First-principles data

Within MS-B86bl, rhombohedral Ti2CGe in R3m is found to have a N(E) within ~0.2 eV of EF of 0.430 states/eV per atom and an average Fermi velocity of 4.724 10⁵ m/s. Within r2SCAN meta-GGA, tetragonal Mg2ScPd3 in P4/mmm is found to have a N(E) within ~0.2 eV of EF of 0.434 states/eV per atom, a ħω_p (directional average) of 6.388 eV, an intraband plasma energy for polarisation parallel to the basal plane of 6.142 eV, an intraband plasma energy for polarisation parallel to the c axis of 6.853 eV, a ρ × λ (directional average) of 9.689 10⁻¹⁶ Ω m² and a (ρλ)_ab of 10.79 10⁻¹⁶ Ω m².